Within DFT-LDA, the (100) surface of Pd2Ni [I4/mmm] (6.8 Å film) is found to have an electronic density of states near the Fermi level (within about 0.2 eV) of 1.920 states/eV per atom, a spin polarisation near the Fermi level of -64.53 % and a largest single-site spin moment (m_max) of 0.923 Bohr magnetons. Within DFT (r2SCAN), WMoPd4 [P4/mmm] is found to have an electronic density of states near the Fermi level (within about 0.2 eV) of 0.753 states/eV per atom.